Formula, Space group, Case, Functional, Remark, Result
Mn2NiPd, -, "thin film exposing the (110) face, about 8 Å thick (on the ordered crystal's own axes), with Cr for the outermost Mn", PBEsol, -, work function 4.60 eV
hexagonal HfN2W, No. 187, "(11-20) facet, 4.4 Å film", PBEsol, -, density of states within about 0.2 eV of the Fermi level 0.542 states/eV per atom
GaAl5As6, Pmm2, "neutral As vacancy (site 2 of 4), 24-atom cell", PBEsol, -, calculated gap between filled and empty levels 0.000 eV
monoclinic cesium hydrogen sulfate, -, "P_O defect (site 3 of 4), 1 in 16", mBJ, -, net spin moment of the cell 1 μB; largest spin moment on one atom 0.398 μB
rhombohedral C2SbV, No. 160, -, HSE06, -, calculated smallest direct gap 1.145 eV
orthorhombic C2Ru, No. 59, "(100) facet, 5.1 Å film", PBEsol, "doubtful: the cells may differ in a second way, such as a distortion that only some of them made, so their differences needn't come from the stated change", work function 4.73 eV
WMo2, Fmmm, "(001) surface, 6.7 Å film", optB88-vdW, -, density of states within about 0.2 eV of the Fermi level 0.975 states/eV per atom
rhombohedral AlGaPSb, No. 160, "(11-20) facet, 4.1 Å film", PBE0@PBE, -, ionization potential 6.07 eV
monoclinic TiSiO4 (titanium orthosilicate), No. 5, -, r2SCAN, doubtful, hole mass (harmonic mean over directions) 1.727 m_e
rhombohedral IrLi2O6Re, No. 148, "V_Re^× defect, 40-atom cell", PBEsol, -, net spin moment of the cell 5 μB; largest spin moment on one atom 0.731 μB
tetragonal BaBiSr, No. 139, "(100) facet, 5.1 Å film", LDA, doubtful: so small a gap may close between the k-points, calculated band gap 0.02 eV
rhombohedral Sc2O3 (scandium oxide), No. 167, "(0001) facet, 9.4 Å film", PBEsol, -, ionization potential 8.09 eV